First-principles data

Within r2SCAN, Ar at the [001] Σ13 (510) symmetric tilt grain boundary in bcc Mo (most stable interstitial site that displaces no host atom, one solute atom per 0.76 nm²) (remark: this method missed its lab check) is found to have a segregation energy from a substitutional site in bulk Mo (negative if bound) of -1.82 eV.
Within r²SCAN on r²SCAN+rVV10 geometries, a Ru atom (bonded to 5 C, and to 2 W of the surface) of intact adsorbed tricarbonyl(1,3-cyclohexadiene)ruthenium on bare W(110) (coverage 0.88 per nm²) (remark: partly dissociated, with a bond stretched by over 18%) is found to have a Bader charge of Ru (ground state) of 0.40 e, a Bader charge of Ru (with the core hole, counting its charge) of 0.04 e and an adsorbate's gain of Bader electrons with the core hole (which overstates the charge transfer) of 1.02.
The (10-14) surface of SiC (space group P63mc) (4H polytype, 16.5 Å slab, relaxed in the 1×1 cell, cut between atomic planes 0.16 Å apart, with Si outermost on one side and C on the other, on the side cut with C outermost, for the outermost C atom) was studied in r2SCAN (remark: may depend on the slab's thickness), where its outward displacement from the bulk site equals -0.43 Å, its lateral displacement from the bulk site equals 0.81 Å, its Bader charge equals -1.45 e, its shortest C-C distance equals 1.384 Å and its atomic magnetic moment equals 0.00 μB.
Within rev-vdW-DF2, solid Mn(C5H5)(C3H4)(CO)2 (C3H4 has SMILES C=C=C) (molecular crystal, space group P21/c, Z = 8 in the primitive cell) is found to have a density of 1.623 g/cm³ and a lattice constant along the unique axis of 7.276 Å.